[PBE+D3(BJ)] MoReS2Se2 in Cm, sheet, 2 layers: average nearest-neighbour interatomic distance = 2.429 angstrom, vertical height h between the lowest and highest atoms = 9.608 angstrom, average spacing between neighboring layers = 6.188 angstrom
[PBE] As1 Ga1 In1 N1 in P3m1, trigonal, (11-20)-oriented surface, film 5.6 angstroms in thickness: average nearest-neighbour interatomic distance = 2.172 angstrom, film thickness measured between the outermost atomic centers = 4.787 angstrom, shortest interatomic distance = 1.913 angstrom
[PBE] intermetallic KRbAu2 in Fm-3m, cubic, (1 1 0)-oriented surface, film 8.7 angstroms in thickness: average nearest-neighbour interatomic distance = 3.503 angstrom, film thickness measured between the outermost atomic centers = 6.072 angstrom, shortest interatomic distance = 3.479 angstrom
[PBEsol] iridium nickel silicide (Ir2NiSi6) in I4/mmm, tetragonal, (1 0 0)-oriented surface, film 3.9 angstroms in thickness: average nearest-neighbour interatomic distance = 2.336 angstrom, film thickness measured between the outermost atomic centers = 2.966 angstrom, shortest interatomic distance = 2.317 angstrom